V2Se5 (P2_1/m) / rev-vdW-DF2 / magnetic moment 0.17 μB per atom
Nb3TaAs4Se4 (C2), at 10 GPa / r²SCAN / d_max from Nb to its first coordination shell 2.958 Å / relative change in volume ΔV/V0 -7.028 %
PdRbCsGe2 (P-6m2) / LDA (remark: doubtful: the gap is so narrow that the bands may be inverted) / conduction-band effective mass 0.32 mₑ
CoTa (P4/nmm) / PBEsol+DMFT / largest paramagnetic-state d-shell local moment at long times 0.645 μB / maximum instantaneous local moment of a d shell 1.533 μB / ratio of the quasiparticle effective mass to the band mass 2.074